* monoclinic RbAg2AuSe2 (C2/m): MS2 (remark: doubtful: it includes the strain energy of another functional's geometry) enthalpy of mixing ΔH_mix from the P-3m1 end members RbAg3Se2 and RbAu3Se2 -16.03 meV/atom